First-principles data

Within PBEsol at r2SCAN's lattice, Mg on Si's site next to a vacancy of C in 4H-SiC (P63mc) (4H polytype, charge -2, Cs symmetry) is found to have a mean Mg–C distance (defect Mg to 3 C neighbours) of 2.118 Å.